Computed values

Compound, Space group, Case, Theory, Remark, Work function Φ [eV]
MgNi2Al, P4/mmm, "(110) face, 6.1 Å thick", HSEsol, -, 4.4
NiAuIn2, P-3m1, "(11-20) face, 4.2 Å thick", r2SCAN, -, 4.3
WReS2Se2, Cm, "2D sheet, layer number N = 1", r2SCAN+rVV10, doubtful, 4.3
Ta3S4, P63/m, "(0001) face, 5.0 Å thick", r2SCAN, -, 4.2
Fe4IrAl5, P4/mmm, "(110) face, 4.1 Å thick", HSE06, doubtful, 4.5
BaLa3, P4/mmm, "(110) face, 13.1 Å thick", vdW-DF-cx, -, 1.4
Sc4Ir2Si, R-3m, "(10-11) face, 15.4 Å thick", r2SCAN, -, 3.0
HfPd4Zn5, P4/mmm, "(101) face, 12.1 Å thick", N12, -, 4.0
ordered Zr0.5Ti0.5N, I41/amd, "(001) face, 4.4 Å thick", LDA, -, 2.9
Ti3Rh2Pd, P4/mmm, "(110) face, 6.1 Å thick", r2SCAN, -, 4.2
Zr3Pd2In, P4/mmm, "(110) face, 6.6 Å thick", r2SCAN+rVV10, -, 3.8
Ti2MnTe6, -, "Cl substituting for Te (next to 2 Mn and 1 Ti) in a sheet, 1 in 18", HISS, doubtful, 5.4
MnAu2Ga, Fm-3m, "(110) surface, 8.9 Å film", WC, -, 4.7
SrScP, P4/nmm, "(100) face, 22.9 Å thick", HSE03, -, 3.1
PdNiAu6, I4/mmm, "(100) face, 6.0 Å thick", r2SCAN, doubtful, 5.1
CoPt3, -, "(111) surface slab, ~11 Å thick, outermost Co replaced by Zn", r2SCAN, -, 5.2